First-principles data

amorphous-phase InGaZnO4, In atom (neighbours O at 2.11, 2.14, 2.16, 2.20 and 2.27 Å; nearest metal In at 3.22 Å; 4.95 Å from the defect) at an O vacancy (charge +1; the missing O was bonded to 1 In, 1 Ga and 2 Zn; nearest metals Ga at 1.9 Å, Zn at 2.2 Å, Zn at 2.3 Å, In at 2.4 Å and Zn at 3.3 Å) by LAK on r²SCAN geometries (remark: not checked against measurements; a learned potential made the glass; it may ionize in a larger cell; the isotropic part lacks core polarization; this form is never the stable one in HSE06) → isotropic part of the ¹¹⁵In hyperfine tensor 170 MHz, smallest-magnitude eigenvalue of the In-115 hyperfine matrix 167 MHz, ¹¹⁵In hyperfine interaction along the principal axis of second-strongest coupling 167 MHz, largest-magnitude principal value of the ¹¹⁵In hyperfine tensor 176 MHz
amorphous In-Zn oxide (In:Zn = 1:1), In atom (neighbours O at 2.13, 2.17, 2.18, 2.20, 2.21 and 2.58 Å; nearest metal Zn at 2.97 Å; 4.7 Å from the defect) at an O vacancy (charge +1; the missing O was bonded to 1 In and 2 Zn; nearest metals Zn at 1.7 Å, Zn at 1.9 Å, In at 2.1 Å, Zn at 3.4 Å and Zn at 3.5 Å) by r²SCAN (remark: not checked against measurements; a learned potential made the glass; this method's Ga and In couplings were 30 to 70% too small in two measured radicals; the isotropic part lacks core polarization; this form is never the stable one in HSE06) → isotropic part of the ¹¹⁵In hyperfine tensor 40.0 MHz, smallest-magnitude eigenvalue of the In-115 hyperfine matrix 39.1 MHz, ¹¹⁵In hyperfine interaction along the principal axis of second-strongest coupling 39.5 MHz, largest-magnitude principal value of the ¹¹⁵In hyperfine tensor 41.5 MHz
a-In-Zn-O (cation ratio In:Zn = 1:2), In atom (neighbours O at 2.11, 2.15, 2.16 and 2.17 Å; nearest metal Zn at 3.00 Å; 1.97 Å from the defect) with the most spin in its sphere at an O vacancy (charge +1; the missing O was bonded to 2 In and 2 Zn; nearest metals In at 2.0 Å, Zn at 2.3 Å, Zn at 2.5 Å, In at 2.7 Å and Zn at 3.2 Å) by HSE06 on r²SCAN geometries (remark: not checked against measurements; a learned potential made the glass; it may ionize in a larger cell; this method's Ga and In couplings were 30 to 70% too small in two measured radicals; the isotropic part lacks core polarization; this form is never the stable one in HSE06) → isotropic part of the ¹¹⁵In hyperfine tensor 2159 MHz, smallest-magnitude eigenvalue of the In-115 hyperfine matrix 2084 MHz, ¹¹⁵In hyperfine interaction along the principal axis of second-strongest coupling 2088 MHz, largest-magnitude principal value of the ¹¹⁵In hyperfine tensor 2307 MHz
amorphous indium gallium zinc oxide with an atomic ratio of In:Ga:Zn = 2:3:1, In atom (neighbours O at 2.07, 2.09, 2.10, 2.14 and 2.39 Å; nearest metal Ga at 3.28 Å; 5.76 Å from the defect) at an O vacancy (charge +1; the missing O was bonded to 2 Ga and 1 Zn; nearest metals Ga at 1.8 Å, Zn at 2.1 Å, Ga at 2.2 Å, Zn at 2.8 Å and Ga at 3.2 Å) by HSE06 on r²SCAN geometries (remark: not checked against measurements; a learned potential made the glass; it may ionize in a larger cell; this method's Ga and In couplings were 30 to 70% too small in two measured radicals; the isotropic part lacks core polarization; this form is never the stable one in HSE06) → isotropic part of the ¹¹⁵In hyperfine tensor 65.7 MHz, smallest-magnitude eigenvalue of the In-115 hyperfine matrix 64.5 MHz, ¹¹⁵In hyperfine interaction along the principal axis of second-strongest coupling 64.8 MHz, largest-magnitude principal value of the ¹¹⁵In hyperfine tensor 67.8 MHz
amorphous indium gallium zinc oxide with an atomic ratio of In:Ga:Zn = 3:1:1, In atom (neighbours O at 2.10, 2.11, 2.19, 2.21, 2.22 and 2.33 Å; nearest metal In at 3.00 Å; 3.0 Å from the defect) at interstitial H (charge 0; as H on metal; nearest metals Zn at 1.7 Å, Zn at 2.0 Å, In at 2.9 Å, In at 3.0 Å and In at 3.2 Å) by r²SCAN (remark: a learned potential made the glass; the structure isn't a minimum in HSE06; this method's Ga and In couplings were 30 to 70% too small in two measured radicals; the isotropic part lacks core polarization; this form is never the stable one in HSE06) → isotropic part of the ¹¹⁵In hyperfine tensor -52.9 MHz, smallest-magnitude eigenvalue of the In-115 hyperfine matrix -52.3 MHz, ¹¹⁵In hyperfine interaction along the principal axis of second-strongest coupling -52.4 MHz, largest-magnitude principal value of the ¹¹⁵In hyperfine tensor -54.0 MHz
a-In-Ga-O (cation ratio In:Ga = 1:5), In atom (neighbours O at 2.08, 2.09, 2.14, 2.19 and 2.43 Å; nearest metal Ga at 3.33 Å; 3.09 Å from the defect) at interstitial H (charge 0; as H on metal; nearest metals Ga at 2.1 Å, Ga at 2.2 Å, Ga at 2.9 Å, Ga at 2.9 Å and In at 3.1 Å) by LAK on r²SCAN geometries (remark: a learned potential made the glass; the structure isn't a minimum in HSE06; the isotropic part lacks core polarization; this form is never the stable one in HSE06) → isotropic part of the ¹¹⁵In hyperfine tensor -51.1 MHz, smallest-magnitude eigenvalue of the In-115 hyperfine matrix -49.2 MHz, ¹¹⁵In hyperfine interaction along the principal axis of second-strongest coupling -49.5 MHz, largest-magnitude principal value of the ¹¹⁵In hyperfine tensor -54.6 MHz
amorphous indium gallium zinc oxide with an atomic ratio of In:Ga:Zn = 4:1:1, In atom (neighbours O at 2.11, 2.15, 2.16, 2.17 and 2.20 Å; nearest metal Ga at 3.22 Å; 6.38 Å from the defect) at an O vacancy holding one H (charge 0; as H on metal; the missing O was bonded to 2 In, 1 Ga and 1 Zn; nearest metals Zn at 2.0 Å, In at 2.3 Å, In at 2.3 Å, Ga at 2.3 Å and Ga at 3.3 Å) by LAK on r²SCAN geometries (remark: not checked against measurements; a learned potential made the glass; it may ionize in a larger cell; the isotropic part lacks core polarization; this form is never the stable one in HSE06) → isotropic part of the ¹¹⁵In hyperfine tensor 110 MHz, smallest-magnitude eigenvalue of the In-115 hyperfine matrix 108 MHz, ¹¹⁵In hyperfine interaction along the principal axis of second-strongest coupling 108 MHz, largest-magnitude principal value of the ¹¹⁵In hyperfine tensor 115 MHz
amorphous indium gallium zinc oxide with an atomic ratio of In:Ga:Zn = 1:1:4, In atom (neighbours O at 2.07, 2.13, 2.17, 2.26, 2.34 and 2.35 Å; nearest metal Ga at 2.96 Å; 4.66 Å from the defect) at an O vacancy (charge +1; the missing O was bonded to 4 Zn; nearest metals Zn at 1.8 Å, Zn at 1.9 Å, Zn at 2.0 Å, Zn at 3.0 Å and Zn at 3.3 Å) by r²SCAN (remark: not checked against measurements; a learned potential made the glass; it may ionize in a larger cell; this method's Ga and In couplings were 30 to 70% too small in two measured radicals; the isotropic part lacks core polarization; this form is never the stable one in HSE06) → isotropic part of the ¹¹⁵In hyperfine tensor 152 MHz, smallest-magnitude eigenvalue of the In-115 hyperfine matrix 151 MHz, ¹¹⁵In hyperfine interaction along the principal axis of second-strongest coupling 151 MHz, largest-magnitude principal value of the ¹¹⁵In hyperfine tensor 154 MHz
amorphous indium gallium zinc oxide with an atomic ratio of In:Ga:Zn = 1:4:1, In atom (neighbours O at 2.04, 2.08, 2.15, 2.19 and 2.38 Å; nearest metal Ga at 3.11 Å; 4.35 Å from the defect) at an O vacancy (charge +1; the missing O was bonded to 1 In and 2 Ga; nearest metals Ga at 1.8 Å, Ga at 1.9 Å, In at 2.2 Å, Ga at 3.0 Å and Ga at 3.2 Å) by LAK on r²SCAN geometries (remark: not checked against measurements; a learned potential made the glass; the isotropic part lacks core polarization; this form is never the stable one in HSE06) → isotropic part of the ¹¹⁵In hyperfine tensor 52.9 MHz, smallest-magnitude eigenvalue of the In-115 hyperfine matrix 51.7 MHz, ¹¹⁵In hyperfine interaction along the principal axis of second-strongest coupling 52.4 MHz, largest-magnitude principal value of the ¹¹⁵In hyperfine tensor 54.5 MHz
amorphous indium gallium zinc oxide with an atomic ratio of In:Ga:Zn = 1:2:1, In atom (neighbours O at 2.05, 2.09, 2.21, 2.23 and 2.35 Å; nearest metal Ga at 2.97 Å; 5.24 Å from the defect) at an O vacancy holding one H (charge 0; as H on metal; the missing O was bonded to 1 In, 2 Ga and 1 Zn; nearest metals Ga at 1.7 Å, In at 1.8 Å, Ga at 2.1 Å, Zn at 2.6 Å and Zn at 3.6 Å) by LAK on r²SCAN geometries (remark: not checked against measurements; a learned potential made the glass; the isotropic part lacks core polarization; this form is never the stable one in HSE06) → isotropic part of the ¹¹⁵In hyperfine tensor 138 MHz, smallest-magnitude eigenvalue of the In-115 hyperfine matrix 135 MHz, ¹¹⁵In hyperfine interaction along the principal axis of second-strongest coupling 135 MHz, largest-magnitude principal value of the ¹¹⁵In hyperfine tensor 144 MHz
amorphous In-Ga-Zn oxide (In:Ga:Zn = 5:1:6), In atom (neighbours O at 2.05, 2.13, 2.18, 2.20 and 2.27 Å; H at 2.09 Å; nearest metal Zn at 3.02 Å; 2.09 Å from the defect) at interstitial H (charge 0; as H on metal; nearest metals Zn at 1.8 Å, Zn at 1.9 Å, In at 2.1 Å, Zn at 2.1 Å and In at 3.2 Å) by HSE06 on r²SCAN geometries (remark: a learned potential made the glass; the structure isn't a minimum in HSE06; this method's Ga and In couplings were 30 to 70% too small in two measured radicals; the isotropic part lacks core polarization; this form is never the stable one in HSE06) → isotropic part of the ¹¹⁵In hyperfine tensor -125 MHz, smallest-magnitude eigenvalue of the In-115 hyperfine matrix -106 MHz, ¹¹⁵In hyperfine interaction along the principal axis of second-strongest coupling -132 MHz, largest-magnitude principal value of the ¹¹⁵In hyperfine tensor -138 MHz
amorphous In-Zn oxide (In:Zn = 1:5), In atom (neighbours O at 2.09, 2.10, 2.11, 2.17 and 2.21 Å; nearest metal Zn at 2.93 Å; 4.61 Å from the defect) at interstitial H (charge 0; as H on metal; nearest metals Zn at 1.7 Å, Zn at 1.8 Å, Zn at 2.9 Å, Zn at 3.2 Å and Zn at 3.2 Å) by r²SCAN (remark: a learned potential made the glass; this method's Ga and In couplings were 30 to 70% too small in two measured radicals; the isotropic part lacks core polarization; this form is never the stable one in HSE06) → isotropic part of the ¹¹⁵In hyperfine tensor -47.2 MHz, smallest-magnitude eigenvalue of the In-115 hyperfine matrix -43.7 MHz, ¹¹⁵In hyperfine interaction along the principal axis of second-strongest coupling -48.4 MHz, largest-magnitude principal value of the ¹¹⁵In hyperfine tensor -49.6 MHz
amorphous indium gallium zinc oxide with an atomic ratio of In:Ga:Zn = 2:1:1, In atom (neighbours O at 2.08, 2.12, 2.12, 2.18 and 2.26 Å; nearest metal In at 3.17 Å; 6.64 Å from the defect) at an O vacancy holding one H (charge 0; as H on metal; the missing O was bonded to 3 In and 1 Ga; nearest metals In at 1.8 Å, In at 2.4 Å, Ga at 2.5 Å, In at 3.5 Å and In at 3.6 Å) by LAK on r²SCAN geometries (remark: not checked against measurements; a learned potential made the glass; the isotropic part lacks core polarization; this form is never the stable one in HSE06) → isotropic part of the ¹¹⁵In hyperfine tensor 105 MHz, smallest-magnitude eigenvalue of the In-115 hyperfine matrix 102 MHz, ¹¹⁵In hyperfine interaction along the principal axis of second-strongest coupling 103 MHz, largest-magnitude principal value of the ¹¹⁵In hyperfine tensor 111 MHz
a-In-Zn-O (cation ratio In:Zn = 1:3), In atom (neighbours O at 2.07, 2.09, 2.16, 2.21 and 2.34 Å; nearest metal Zn at 3.21 Å; 2.28 Å from the defect) at an O vacancy (charge +1; the missing O was bonded to 2 In and 2 Zn; nearest metals In at 1.8 Å, In at 2.3 Å, Zn at 2.5 Å, Zn at 2.9 Å and Zn at 2.9 Å) by r²SCAN (remark: not checked against measurements; a learned potential made the glass; it may ionize in a larger cell; this method's Ga and In couplings were 30 to 70% too small in two measured radicals; the isotropic part lacks core polarization; this form is never the stable one in HSE06) → isotropic part of the ¹¹⁵In hyperfine tensor 463 MHz, smallest-magnitude eigenvalue of the In-115 hyperfine matrix 452 MHz, ¹¹⁵In hyperfine interaction along the principal axis of second-strongest coupling 454 MHz, largest-magnitude principal value of the ¹¹⁵In hyperfine tensor 484 MHz